Calculated properties

trigonal CdSnSeO₆ (P312) by MACE-MPA-0 (machine-learned potential) => softest optical mode frequency at q = 0 (negative if unstable) 102.0 cm⁻¹